DFT results

| crystal | method | remark | result |
|---|---|---|---|
| Fm-3m NaCl(100) on top of P4/nmm NdOBr(001) | r2SCAN+rVV10 | - | ideal work of separation (W_sep) 0.332 J/m2; minimum interfacial distance 2.91 Å; interfacial dipole energy -0.342 eV |
| Fm-3m Pd(111) on top of P-3m1 Ta2C(0001), lattice match 2 | r2SCAN+rVV10 | - | ideal work of separation (W_sep) 5.67 J/m2; minimum interfacial distance 2.47 Å; contact potential V_c 0.305 eV |
| F-43m CuI(110) on top of P4mm PbTiO3(100) | r2SCAN+rVV10 | - | ideal work of separation (W_sep) 0.378 J/m2; minimum interfacial distance 1.96 Å; interfacial dipole energy 0.825 eV |
| Pm-3n Nb3Pt(110) on top of P-3m1 Mg3Nb6O11(11-20) | r2SCAN+rVV10 | this method failed a lab check: work of separation | ideal work of separation (W_sep) 3.22 J/m2 |